Calculated properties

With r²SCAN+rVV10, we obtain for a tetragonal La3BiO2(1 0 1) slab [I4/mmm] a surface energy γ of 0.88 J/m2.
Calculations on a monoclinic lithium magnesium germanate(0 1 1) slab [Pc] with r2SCAN (remark: may be polar) yield a surface energy γ of 1.11 J/m2.
With r2SCAN, we obtain for an orthorhombic Ru2Ir(0 0 1) slab [Cmcm] a surface energy γ of 2.81 J/m2.
With r2SCAN, we obtain for a monoclinic Mn4Fe3Al(1 0 -2) slab [C2/m] a surface energy γ of 2.03 J/m2.
Calculations on the (114) surface of Ta5Ge3 [I4/mcm] with r²SCAN+rVV10 yield a surface energy γ of 2.56 J/m2.
With r2SCAN, we obtain for a trigonal Co2GaGe2(0001) slab [P-3m1] (no spin) a surface energy γ of 1.17 J/m2.
Calculations on a monoclinic GeSi2O6(1 1 -1) slab [C2/c] with r2SCAN yield a surface energy γ of 0.68 J/m2.
With r2SCAN, we obtain for a hexagonal La5CuPb3(10-12) slab [P63/mcm] (remark: perhaps lowered by a distortion) a surface energy γ of 0.80 J/m2.